DFT results

Compound; Symmetry; System; Functional; Electron affinity [eV]
Al2GaP3 (11-20) surface; P3m1; film 3.9 angstroms in thickness; optB88-vdW; 3.86